| compound | symmetry | theory | ΔE_mix vs. F-43m ZnTe and F-43m ZnSe [meV per atom] |
|---|---|---|---|
| Zn2TeSe | P-4m2 | PBE | 21.65 |